Simulation summary

Crystal; Symmetry; Case; Functional; Incompressibility [GPa]
Tl4HgSeS2; Ibam; -; r²SCAN+rVV10; 31
PrPt₅; P6/mmm, No. 191; -; GGA-PBE; 182
LaIrSi; P2₁3, No. 198; -; r²SCAN; 118
Ni₂MnSn; P4/mmm, No. 123; -; r²SCAN; 150
LaPtCd; P-62m, No. 189; -; r²SCAN; 89
CaPt₂Cu₃; P6/mmm, No. 191; -; r²SCAN; 135
GdSc₄N₅; C2/m, No. 12; -; r²SCAN; 194
KNa₂Cd₃P₃; P6₃/mcm, No. 193; -; r²SCAN; 35
Ge₃As₂; C2/m, No. 12; -; r²SCAN; 35
Mg₃Au; P6₃/mmc, No. 194; -; r²SCAN; 64
Hf₂MoGe₂; P4/mbm, No. 127; -; r²SCAN; 172
SrV2O6; Cmc21; no spin; r²SCAN+rVV10; 48
In₂Po₂Te; R3m, No. 160; -; r²SCAN+rVV10; 29
cubic Ca₃PCl₃; -; -; r²SCAN; 44
Ba₂WMoO₆; Fm-3m, No. 225; treated as non-magnetic; r²SCAN; 193
Sc₃HfGeSi₇; Pmm2, No. 25; -; r²SCAN; 99